DFT results

formula	system	method	remark	distance from the impinging particle to its closest hafnium neighbor [Å]	depth of the projectile relative to the highest host atom (positive below, negative above) [Å]
adsorbate-free monoclinic HfO2(-111)	one impact of a neutral 25 eV F atom, incidence along the normal, b = 1.69 Å to O at the top and b = 0.10 Å to Hf at depth 0.9 Å below the top, aimed 0.1 Å from the highest Hf atom, slab at 0 K, when the force on the projectile is greatest	r²SCAN molecular dynamics	the pseudopotentials make the closest collision's repulsion too high; one trajectory, not a mean	1.23	-0.31